DFT results

[DFT (r2SCAN)] Mn-Au compound Mn3Au4 [I4/mmm], (110) surface plane, 4.7 Å film (remark: not the ground state): surface energy = 0.94 J/m²
[N12] YRh4B4 (yttrium rhodium boride) [P42/nmc]: electronic density of states near the Fermi level (within about 0.4 eV) = 0.423 states/eV per atom